Calculated properties

1. Ti3CrC in Cmcm: DFT (r2SCAN) max. atomic moment 3.13 μB, saturation magnetisation μ_0M_s 0.00 T, Fermi-level spin polarization magnitude 0.00 %, lowest energy among non-FM spin configurations, referenced to FM -16 meV per magnetic atom
2. W5AuBi in P3m1: DFT (r2SCAN) mean atomic volume 18.7 Å^3/atom
3. Mg19P2N10Te in P63/mmc: DFT (r2SCAN) K_0 97 GPa
4. NiZr2O5 in P-1: r2SCAN+U theoretical density 5.95 g/cm3, decomposition energy ΔE_d (compound minus competing phases) 43 meV atom⁻¹